Simulation summary

Formula; Space group; Method; Density of states within about 0.4 eV of the Fermi level [states/eV per atom]
ScTiHf₂Pd₁₂; I4/mmm; PBEsol; 0.182